Calculated properties

Task: estimate the r²SCAN result for CuTaO3 [C2/m].
Answer: rigidity modulus 32 GPa and elastic modulus (E) 81 GPa